First-principles data

PBEsol on r2SCAN+rVV10 geometries gives zb-ZnO (F-43m) (110) free-standing film of 10 cation layers (indexed with a = 4.5 Å, b = 4.5 Å, c = 4.5 Å, (2×2) slab, each surface with 3 adsorbed H$_{2}$O per 58 Å²) (remark: not checked against measurements) an energy relative to the bulk wurtzite (P63mc) phase and free H2O at 0 K of 22.8 meV per cation and an energy of the crystal that it was cut from relative to the bulk wurtzite (P63mc) phase of 13.9 meV per cation.